Calculations on BaTiBi₂ [No. 63] with DFT-LDA (remark: doubtful: it includes the strain energy of another functional's geometry) yield a formation energy per atom of -0.46 eV atom⁻¹.
With DFT (PBEsol), we obtain for Au₄CdHgBr₈ [No. 38] (remark: doubtful: it relaxed to a cell whose proportions differ from the given one's by over 8%) a formation energy per atom of -0.32 eV atom⁻¹.
With DFT (PBEsol), we obtain for MoPtAl [No. 65] a lowest zone-center optical phonon frequency (negative if imaginary) of 44.94 cm⁻¹.
Calculations on Ti2CoPd2Si4 [P-3m1] (on the lattice of Ti2CoNi2Si4) with r2SCAN meta-GGA yield an average nearest-neighbor distance of 2.325 Å and a mean bond length between the Pd site and its 8 nearest neighbours of 2.414 Å.
With HSE06 hybrid DFT, we obtain for PbZnS₂ [No. 122] (remark: doubtful: it relaxed to a cell whose proportions differ from the given one's by over 8%) a calculated min. direct gap of 2.295 eV and a directionally averaged hole effective mass (harmonic mean) of 0.752 m₀.
With DFT-LDA, we obtain for Mg₃Sn₂ZnO₆ [No. 99] (at 3 GPa) a directionally averaged hole effective mass (harmonic mean) of 1.748 m₀.
Calculations on Ta₆PdGa [No. 200] with PET-OMat-S (machine-learned potential) yield an isotropic shear modulus μ (Hill approximation) of 71.25 GPa, a Young's modulus (Voigt–Reuss–Hill average) of 188.6 GPa, a single-crystal elastic constant C11 of 359.9 GPa, a single-crystal elastic constant C12 of 86.43 GPa, a single-crystal elastic constant C44 of 44.60 GPa and a Poisson's ratio (Voigt–Reuss–Hill average) of 0.323.
Calculations on C8H5NiS5 [P21] with HSE06+D3(BJ) yield a maximum local spin moment of 0.504 μ_B.
Calculations on Ca₃ZnO [No. 221] (+1% biaxial strain in the (110) plane) with DFT-LDA yield a cell volume per atom of 20.9 Å³ per atom.
With DFT (PBEsol), we obtain for CdLa₂MnO₆ [No. 148] (on the lattice of MgLa2MnO6) a calculated VBM–CBM gap of 1.81 eV.
Calculations on TiAu₂Al [No. 123] with DFT (PBEsol) (remark: without LO-TO splitting) yield a highest-frequency Γ mode without LO–TO splitting of 267 cm⁻¹.
With DFT-LDA, we obtain for RhZn₇ [No. 225] (remark: doubtful) a density of states within about 0.2 eV of the Fermi energy of 0.311 states/eV per atom.
Calculations on K₃Na₂AuO₂Te [No. 115] (-2% biaxial strain in the (001) plane) with HSE06 hybrid DFT yield a calculated VBM–CBM gap of 2.66 eV.
Calculations on FeSeO₄ [No. 63] with HISS (remark: not the ground state; doubtful: it relaxed to a cell whose proportions differ from the given one's by over 8%) yield a calculated VBM–CBM gap of 0.74 eV.
With DFT (PBEsol), we obtain for Zr₄TiTaN₆ [No. 38] (-1% biaxial strain in the (100) plane) a calculated VBM–CBM gap of 0.00 eV.
Calculations on K₂Tl₃ [No. 139] with r2SCAN meta-GGA yield a cell volume per atom of 38.6 Å³ per atom.